First-principles data

When a •Si≡C3 center with H added close to the interface of SiO2 with (1-100)-oriented 4H-SiC (distance 0.4 Å from interface 2 into 4H-SiC) is calculated with HISS (remark: one site in one model; a lower structure may be missing; the same calculation in HSE06 missed its lab check), the defect passivation energy (products minus reactants) for a molecular H2 reservoir, with EF midway between the VBM and CBM of 4H-SiC is -0.68 eV.
We ran hybrid DFT (HSE06) on Mg_Ga with added H near the a-Al2O3/a-InGaZnO4 interface (2.3 angstroms inside the InGaZnO4 (amorphous) from interface 1) (remark: one site in one model; includes a wider rearrangement of the stack; not checked against measurements) and found that its passivation reaction energy referenced to H2 molecules, with the Fermi level at mid-gap of amorphous InGaZnO4 (negative = exothermic) is -2.15 eV.
When a Ge dangling bond (backed by two O and one Ge) with added H near the interface of GeO2 on Ge(001) (model 2) (1.2 Å into the amorphous GeO2 from interface 1) is calculated with HISS (remark: one site in one model; a lower structure may be missing; not checked against measurements), the defect passivation energy with chemical potentials set by H2 molecules (Fermi energy at Ge midgap, negative if exothermic) is -0.82 eV.
We ran hybrid DFT (HSE06) on an N dangling bond (backed by three Ga) with added H near the interface of Al2SiO5 on GaN(0001) (1.2 Å from the Al2SiO5/N-face GaN(000-1) interface (interface 2), on the GaN side) (remark: one site in one model; a lower structure may be missing; not checked against measurements) and found that its reaction energy ΔE of passivation by atom exchange with H2 molecules, for a Fermi level in the middle of the GaN band gap (ΔE < 0 if exothermic) is -2.37 eV.
We ran HISS on N_O with added H near the a-HfO2/a-InGa3Zn2O8 interface (6.4 angstroms inside the InGa3Zn2O8 (amorphous) from interface 1) (remark: one site in one model; the passivant doesn't stay bonded at the defect; not checked against measurements) and found that its passivation reaction energy referenced to H2 molecules, with the Fermi level at mid-gap of amorphous InGa3Zn2O8 (negative = exothermic) is -2.59 eV.
When an O vacancy with added H near the interface of amorphous HfO2 on amorphous InGaZn4O7 (1.8 Å into the amorphous InGaZn4O7 from interface 1) is calculated with DFT (r2SCAN) (remark: one site in one model; a lower structure may be missing; the passivant doesn't stay bonded at the defect; not checked against measurements), the passivation reaction energy referenced to H2 molecules, with the Fermi level at mid-gap of amorphous InGaZn4O7 (negative = exothermic) is -1.29 eV.
When an N dangling bond (backed by two Si) with added H near the interface of nitrided SiO2 on Si0.75Ge0.25(110) strained to Si (within Si0.75Ge0.25, 0.2 Å from interface no. 2) is calculated with HISS (remark: one site in one model; the defect moves or rebonds away from this site; a lower structure may be missing; the same calculation in HSE06 missed its lab check), the reaction energy ΔE of passivation by atom exchange with H2 molecules, for a Fermi level in the middle of the Si0.75Ge0.25 band gap (ΔE < 0 if exothermic) is -1.25 eV.
We ran DFT (r2SCAN) on substitutional B on the Si site with added H near the SiO2/Si(001) interface (z = 3.7 Å into Si, with z = 0 at interface 1) (remark: one site in one model; not checked against measurements) and found that its defect passivation energy with chemical potentials set by H2 molecules (Fermi energy at Si midgap, negative if exothermic) is 0.45 eV.
When Sn_Ga with an additional H near the a-SiO2/a-InGaZnO4 interface, model 2 (2.5 angstroms inside the InGaZnO4 (amorphous) from interface 1) is calculated with HISS (remark: one site in one model; includes a wider rearrangement of the stack; not checked against measurements), the passivation reaction energy referenced to H2 molecules, with the Fermi level at mid-gap of amorphous InGaZnO4 (negative = exothermic) is -1.40 eV.
We ran HISS on defect complex of an oxygen vacancy and an added hydrogen atom near the a-Al2O3/a-InGa3Zn2O8 heterointerface (0.4 angstroms inside the Al2O3 (amorphous) from interface 2) (remark: one site in one model; includes a wider rearrangement of the stack; a lower structure may be missing; the passivant doesn't stay bonded at the defect; not checked against measurements) and found that its passivation reaction energy referenced to H2 molecules, with the Fermi level at mid-gap of amorphous InGa3Zn2O8 (negative = exothermic) is -1.68 eV.
We ran DFT (r2SCAN) on Sn_In with added H near the a-HfO2/a-In3GaZn2O8 interface (6.6 angstroms inside the In3GaZn2O8 (amorphous) from interface 1) (remark: one site in one model; not checked against measurements) and found that its passivation reaction energy referenced to H2 molecules, with the Fermi level at mid-gap of amorphous In3GaZn2O8 (negative = exothermic) is -1.37 eV.
We ran hybrid DFT (HSE06) on a Ga dangling bond (backed by three N) with added H near the interface of SiO2 on the polar faces of GaN (0.7 Å from the SiO2/Ga-face GaN(0001) interface (interface 1), on the GaN side) (remark: one site in one model; a lower structure may be missing; the passivant doesn't stay bonded at the defect; the defect moves or rebonds away from this site; its depth differs with its charge; not checked against measurements) and found that its reaction energy ΔE of passivation by atom exchange with H2 molecules, for a Fermi level in the middle of the GaN band gap (ΔE < 0 if exothermic) is 0.32 eV.
We ran HISS on an N dangling bond (backed by two Ga and one Al) with added H near the interface of SiO2 on the polar faces of Al0.25Ga0.75N (1.1 Å from the SiO2/N-face Al0.25Ga0.75N(000-1) interface (interface 2), on the Al0.25Ga0.75N side) (remark: one site in one model; a lower structure may be missing; not checked against measurements) and found that its reaction energy ΔE of passivation by atom exchange with H2 molecules, for a Fermi level in the middle of the Al0.25Ga0.75N band gap (ΔE < 0 if exothermic) is -2.63 eV.
When a Si dangling bond (backed by two Si and one O) with added H near the interface of La-doped HfO2/SiO2 on Si(001) (0.4 Å into the Si from interface 4, the lower (001) face of Si against SiO2) is calculated with HISS (remark: one site in one model; a lower structure may be missing; the same calculation in HSE06 missed its lab check), the defect passivation energy with chemical potentials set by H2 molecules (Fermi energy at Si midgap, negative if exothermic) is -1.45 eV.
When an N dangling bond (backed by two Si) with added H near the interface of SiO2 on Si3N4 (6.6 Å into the amorphous Si3N4 from interface 2) is calculated with HISS (remark: one site in one model; a lower structure may be missing; not checked against measurements), the passivation reaction energy referenced to H2 molecules, with the Fermi level at mid-gap of amorphous Si3N4 (negative = exothermic) is -1.95 eV.
We ran HISS on defect complex of an oxygen vacancy and an added hydrogen atom near the a-Al2O3/a-InGaZn4O7 heterointerface (0.4 angstroms inside the Al2O3 (amorphous) from interface 2) (remark: one site in one model; a nearby site is lower; a lower state of another sort isn't counted; includes a wider rearrangement of the stack; an unsure charge correction; a lower structure may be missing; the passivant doesn't stay bonded at the defect; not checked against measurements) and found that its passivation reaction energy referenced to H2 molecules, with the Fermi level at mid-gap of amorphous InGaZn4O7 (negative = exothermic) is -3.10 eV.